Computed values

Ba2GeO4 (space group P21/c), Cl on O's site, site 4e at 0.3 0.51 0.07
functional: DD-RSH-CAM
(1+/1-) defect level above the top of the valence band: 5.54 eV
(1+/1-) defect level below the bottom of the conduction band: 2.02 eV

Sr4Cu2O7 (space group P21/c), interstitial Cu
functional: r²SCAN with HSE06 band edges
remark: further charges may be stable
(3+/1+) defect level above the top of the valence band: 0.22 eV
(3+/1+) defect level below the bottom of the conduction band: 1.95 eV

ordered Sr0.2Ca0.8O (space group #12), Li_Sr
functional: r²SCAN with HSE06 band edges
remark: further charges may be stable
(0/1-) defect level above the top of the valence band: 0.91 eV
(0/1-) defect level below the bottom of the conduction band: 4.25 eV

Ti6Li2O13 (space group #12), N_O, crystallographic site 4i, (x, y, z) = (0.3, 0, 0.57)
functional: HSE06 hybrid DFT
remark: further charges may be stable
(3+/1-) defect level above the top of the valence band: 1.97 eV
(3+/1-) defect level below the bottom of the conduction band: 2.66 eV

ordered Hf0.5Zr0.5O2 (space group #7), Mg_Hf–Ga_Hf complex, alloy in an ordered configuration
functional: PBE0
remark: the host may rearrange around Ga_Hf–Mg_Hf(+1); the host may rearrange around Ga_Hf–Mg_Hf(0)
(1+/0) defect level above the top of the valence band: 1.13 eV

Pt2Ba5O9 (space group #150), H_i
functional: HSE06 hybrid DFT
remark: further charges may be stable
(1+/1-) defect level above the top of the valence band: 2.03 eV
(1+/1-) defect level below the bottom of the conduction band: 1.64 eV

c-Hf3N4, P_N
functional: DD-RSH-CAM
(2+/0) defect level above the top of the valence band: 0.52 eV
(2+/0) defect level below the bottom of the conduction band: 1.36 eV

SnTi2O6 (space group #162), Nb_Ti
functional: HSE06 hybrid DFT
(1+/0) defect level above the top of the valence band: 3.47 eV
(1+/0) defect level below the bottom of the conduction band: 0.00 eV